Computed values

## BeCu2SiS4 (I-42m), +3% biaxial strain in the (100) plane, other dimensions held
r2SCAN+D4 results
remark: without LO-TO splitting
ω_max(Γ): 545 1/cm

## monoclinic Pb5Se4Te (#12), uniaxial [001] strain of +1.5%, laterally clamped
r2SCAN meta-GGA results
remark: without LO-TO splitting
ω_max(Γ): 131 1/cm

## rhombohedral BaSrLaRuO6 (#146), under uniaxial strain of +3% in the [11-20] direction
r2SCAN meta-GGA results
remark: not the ground state; without LO-TO splitting
ω_max(Γ): 719 1/cm

## orthorhombic W2TaAl3 (#65)
r2SCAN meta-GGA results
remark: without LO-TO splitting
ω_max(Γ): 349 1/cm

## cubic Lu4NO3 (#221)
DFT (PBEsol) results
remark: without LO-TO splitting
ω_max(Γ): 438 1/cm

## Cd5ZnSeS3Te2 (Cm), -1% biaxial strain in the (010) plane
PET-OMAD-S (machine-learned potential) results
remark: without LO-TO splitting
ω_max(Γ): 295 1/cm

## cubic VRhSb (#216)
MACE-MPA-0 (machine-learned potential) results
remark: without LO-TO splitting
ω_max(Γ): 181 1/cm

## trigonal In3BN3P (#156), (11-20)-plane biaxial strain: +2%
MACE-MPA-0 (machine-learned potential) results
remark: without LO-TO splitting
ω_max(Γ): 734 1/cm